Simulation summary

Within r²SCAN, the Ar-doped Σ17(410)[001] symmetric tilt grain boundary in fcc Cu (substituting for Cu 0.8 Å from the boundary plane, one solute atom per 0.79 nm²) (remark: this method missed its lab check) is found to have a segregation energy from a substitutional site in bulk Cu (negative if bound) of -1.44 eV.